r2SCAN ΔSCF on r2SCAN+rVV10 geometries gives a surface Ru atom (bonded to H and 9 Ru, and to C of the adsorbate; level with the adsorbate-free surface's top heavy atom; one of 3 alike) beside reacted GaEt3 (split into C2H5Ga (on Ru) and 2 × C2H5 (on Ru)) on bare Ru(0001) (coverage 0.99 per nm²) (remark: its lab check passed, but had no case like this; other products may be lower) a Ru 3d5/2 core-electron binding energy (CEBE) from E<sub>F</sub> on a scale anchored to one measured line of 279.76 eV, a Ru 3d5/2 BE shift from the substrate signal of -0.23 eV, an initial-state component of the Ru 3d5/2 binding energy shift with respect to the substrate line of -0.19 eV and a final-state (screening) contribution to the Ru 3d5/2 binding energy shift from the substrate line of -0.04 eV.

r2SCAN ΔSCF on r2SCAN+rVV10 geometries predicts that a surface Ru atom (bonded to 6 Al and 4 Ru, and to O and C of the adsorbate; 0.1 Å above the adsorbate-free surface's top heavy atom; one of 2 alike) beside intact adsorbed CoCp(CO)2 on bare RuAl (110) substrate (adsorbed at a surface density of 1.00 × 10¹⁴ per cm²) (remark: its lab check passed, but had no case like this; its calibration, in a metal, may not carry over) has a Ru 3d5/2 core-electron binding energy (CEBE) from E<sub>F</sub> on a scale anchored to one measured line of 278.88 eV.